formula	case	method	remark	bond cleavage energy at 0 K [eV]
gas-phase dissociation Cu(nacnac)(PF3) → Cu(PF3) + nacnac	nacnac: N,N'-dimethyl-2,4-pentanediiminato	PBE0-D3(BJ)//ωB97X-D3(BJ)	not checked against measurements	4.40
gas-phase dissociation Cu(nacnac)(PF3) → Cu(nacnac) + PF3	nacnac: N,N'-dimethyl-2,4-pentanediiminato	B2GP-PLYP-D3(BJ)//ωB97X-D3(BJ)	not checked against measurements	1.44
the gas-phase dissociation Se(NEtMe)2 → Se(NEtMe) + NEtMe	-	ωB97M-V//ωB97X-D3(BJ)	not checked against measurements	1.74
the gas-phase dissociation W(CO)5(py) → W(CO)5 + pyridine	py: pyridine	ωB97M-V//ωB97X-D3(BJ)	not checked against measurements	1.60